Compound; Space group; Functional; Calculated band gap [eV]
Nb-Ni compound Nb2Ni; P4/nmm; optB86b-vdW; 0.00